At the MACE-MPA-0 (machine-learned potential) level, BaTaNbO$_{6}$ [Cm, No. 8] shows an E$_{form}$ of -3.03 eV/atom.

According to PET-MAD-S 1.6 (machine-learned potential), Mg$_{4}$AuCu [I422, No. 97] has an E$_{form}$ of -0.28 eV/atom.

According to WC, AgCuGa$_{2}$ [Pmm2, No. 25] (remark: doubtful: it includes the strain energy of another functional's geometry) has an E$_{form}$ of 0.02 eV/atom.

At the SevenNet-l3i5 (machine-learned potential) level, K$_{2}$SrPb$_{2}$Se$_{4}$ [C2/m, No. 12] shows an E$_{form}$ of -1.06 eV/atom.

According to r²SCAN, MgSc$_{2}$GeO$_{6}$ [R$\bar{3}$, No. 148] has an E$_{form}$ of -3.01 eV/atom.

According to rev-vdW-DF2, NiSn$_{3}$Pb [C222$_{1}$, No. 20] (remark: doubtful: it includes the strain energy of another functional's geometry) has an E$_{form}$ of -0.03 eV/atom.

At the AM05 level, HgSnCl$_{6}$ [R$\bar{3}$, No. 148] (remark: doubtful: it includes the strain energy of another functional's geometry) shows an E$_{form}$ of -0.71 eV/atom.

At the rSCAN level, GaAlBP3 [P3m1] shows an E$_{form}$ of -0.34 eV/atom.

At the r²SCAN level, CGe2Pb2Si3 [C2] shows an E$_{form}$ of 0.37 eV/atom.

At the r2SCAN+SOC level, LaSn$_{2}$ [Fd$\bar{3}$m, No. 227] shows an E$_{form}$ of -0.48 eV/atom.

At the MS0 level, KCu$_{3}$SSe [P3m1, No. 156] shows an E$_{form}$ of -0.48 eV/atom.

According to r2SCAN+D3(BJ)-ATM, Tl$_{4}$GeBi$_{2}$S [I$\bar{4}$2m, No. 121] has an E$_{form}$ of 0.15 eV/atom.

According to SevenNet-0 (machine-learned potential), IrCu$_{2}$ [C2/m, No. 12] has an E$_{form}$ of 0.15 eV/atom.

According to PBEsol, PdNi$_{2}$Al [P4/mmm, No. 123] has an E$_{form}$ of -0.48 eV/atom.

According to SCAN, Sc$_{2}$AsSe [P6$_{3}$/mmc, No. 194] (remark: doubtful: it includes the strain energy of another functional's geometry) has an E$_{form}$ of -1.73 eV/atom.

According to WC, Mg2TiRh4In [P4/mmm] (remark: doubtful: it includes the strain energy of another functional's geometry) has an E$_{form}$ of -0.65 eV/atom.

According to SevenNet-0 (machine-learned potential), BaZn$_{2}$GeAs [I4mm, No. 107] has an E$_{form}$ of -0.53 eV/atom.

According to PET-OMAD-S (machine-learned potential), MgScS2 [R-3m] has an E$_{form}$ of -1.67 eV/atom.

At the PET-OMat-S (machine-learned potential) level, CoMn7 [Fm-3m] shows an E$_{form}$ of -0.03 eV/atom.

According to rVV10, TiPt$_{2}$Se$_{3}$Te$_{3}$ [P3m1, No. 156] has an E$_{form}$ of -0.44 eV/atom.

According to r²SCAN, BaSr$_{2}$FeO$_{5}$ [Immm, No. 71] has an E$_{form}$ of -2.55 eV/atom.

According to BEEF-vdW, ZrNiAuAl [P$\bar{3}$m1, No. 164] has an E$_{form}$ of -0.54 eV/atom.

According to HSE06, LaScO$_{3}$ [R$\bar{3}$, No. 148] has an E$_{form}$ of -3.56 eV/atom.

At the WC level, Ti$_{2}$VAlC$_{2}$ [P3m1, No. 156] (remark: doubtful: it includes the strain energy of another functional's geometry) shows an E$_{form}$ of -0.75 eV/atom.

According to vdW-DF-cx, Ta$_{2}$Nb$_{3}$C$_{2}$N$_{3}$ [P$\bar{6}$m2, No. 187] has an E$_{form}$ of -0.96 eV/atom.

At the PBEsol level, Bi$_{4}$Se$_{3}$O$_{4}$ [Amm2, No. 38] shows an E$_{form}$ of -0.90 eV/atom.

According to mBEEF, CaLaRh$_{2}$ [Fm$\bar{3}$m, No. 225] has an E$_{form}$ of -0.52 eV/atom.

At the MS1 level, Mo4C3 [I4/mmm] (remark: doubtful: it includes the strain energy of another functional's geometry) shows an E$_{form}$ of 0.12 eV/atom.

At the r²SCAN level, MgCaRh$_{2}$Ge$_{2}$ [P4mm, No. 99] shows an E$_{form}$ of -0.69 eV/atom.

At the LDA level, TiGa [Pnma] shows an E$_{form}$ of -0.50 eV/atom.

At the HSE06 level, In$_{4}$GaNSb$_{4}$ [R3m, No. 160] shows an E$_{form}$ of 0.08 eV/atom.

At the RPA@r2SCAN level, TaSi [Pnma, No. 62] shows an E$_{form}$ of -0.37 eV/atom.